Calculated properties

compound & space group & method & ⟨d⟩ from the Ba site to its 4 NNs [Å] \\
\hline
monoclinic BaO₇Si₂Zr & C2 & DFT-r2SCAN & 2.543 \\